First-principles data

α-quartz SiO2 (P3_221, trigonal), (Mg_Si + K_i) complex, charge 0, spin 1/2, about C1 symmetry
functional: r2SCAN on HSE06 geometries
remark: HSE06, which gave the structure, may spread the hole too far
net spin on all the K atoms: 0.01 electrons
net spin on all the Mg atoms: -0.01 electrons
net spin on all the O atoms: 1.00 electrons
net spin on all the Si atoms: 0.00 electrons